DFT results

Calculations on Al(CH3)3 adsorbed on Al-terminated γ-TiAl(110) precovered with 4.4 N(CH3)2 per nm² (1.37 nm² cell) with rev-vdW-DF2 (remark: an adsorbed state may be short-lived; it may split as it lands) yield a longest Al–C bond in the adsorbed species of 1.98 Å.